Computed values

Na2MnCoAs2 in P-4m2, +0.8% biaxial strain in the (110) plane | MACE-MPA-0 (machine-learned potential) | ΔE vs. the undeformed cell: 0.483 meV per atom | mean in-plane stress σ∥ (positive = tensile): 0.495 GPa
BaAgTeF in P4/nmm, tetragonal | HSE03 | computed band gap Eg: 2.45 eV
rock-salt tin monophosphide in Fm-3m, cubic, -4.5% [001] uniaxial strain, lateral dimensions fixed | vdW-DF2 (remark: without LO-TO splitting) | highest-frequency Γ mode without LO–TO splitting: 153 1/cm
Mo2S2SeTe in P3m1, trigonal | GGA-PBE (remark: doubtful: it includes the strain energy of another functional's geometry) | enthalpy of formation: -0.62 eV per atom
In2PAs in P3m1 | PET-OMat-S+D3(BJ) (machine-learned potential) | GH: 27.41 GPa | Young's modulus (Voigt–Reuss–Hill average): 70.97 GPa | elastic stiffness c11: 96.34 GPa | elastic stiffness c12: 43.99 GPa | elastic stiffness c13: 30.38 GPa | elastic stiffness c33: 116.5 GPa
MnFe2 in P-3m1, trigonal, (10-10) biaxial strain, ε = +0.75% | GGA-PBE | density of states within about 0.2 eV of the Fermi energy: 1.213 states/eV per atom | Fermi-surface average of vF: 2.754 10⁵ m/s | spin polarisation in the vicinity of the Fermi level: 53.10 % | maximum spin magnetic moment on a single atom: 2.108 μ_B | ΔE vs. the undeformed cell: 1.484 meV per atom | mean in-plane stress σ∥ (positive = tensile): 2.904 GPa
VFe2Al in Fm-3m, cubic | WC | density of states within about 0.2 eV of the Fermi energy: 0.102 states/eV per atom
Pt3NiTi2Si2 in Pm, monoclinic | r²SCAN (remark: doubtful: it includes the strain energy of another functional's geometry) | enthalpy of formation: -0.74 eV per atom
Mg3Zn4O7 in R3m, rhombohedral, (11-20) biaxial strain, ε = -1% | GGA-PBE | computed band gap Eg: 1.12 eV
LaYNb2O8 in C2, monoclinic | DFT-LDA | computed smallest valence-to-conduction band gap at the same k-point: 3.743 eV
Ga4AlNSb4 in Cm, monoclinic | GGA-PBE | theoretical density: 5.258 g cm⁻³ | average nearest-neighbor distance: 2.414 Å | length of lattice vector a: 13.72 Å | cell length b: 4.201 Å | unit-cell parameter c: 10.22 Å | angle between the a and c axes of the conventional cell: 120.1 deg
tantalum dioxide in I41/amd, tetragonal | DFT-LDA | enthalpy of formation: -2.99 eV per atom
BiInSTe2, sheet | GLLB-SC | computed band gap Eg: 1.09 eV
Sc3AlN4 in P-43m, +1.5% uniaxial strain along [110] | SevenNet-0+D3(BJ) (machine-learned potential) | volume per atom: 13.3 Å^3/atom
FeTaSe4, 2D sheet, ε = +3.6% along the shortest lattice translation, zero transverse strain | GGA-PBE | softest optical mode frequency at q = 0 (negative if unstable): 101.6 1/cm
BiAlS3 in R3c, rhombohedral | GGA-PBEsol | volume per atom: 20.9 Å^3/atom